Computed values

## Si(001)-(2×1)-H surface, reaction GeCl4(g) + H* → GeCl3* + HCl(g) (exchange with a surface group; the two bonds swap partners) at a surface Si atom, 2.36 nm² cell
ωB97M-V//r2SCAN+rVV10 with a CCSD(T) cluster correction results
remark: not checked against measurements
adsorption energy before reaction (negative if bound): -0.41 eV
reaction energy (from the separated reactants to the separated products): -0.35 eV
reaction energy (from the separated reactants to the adsorbed products, before desorption): -0.49 eV
desorption energy of the gaseous product: 0.14 eV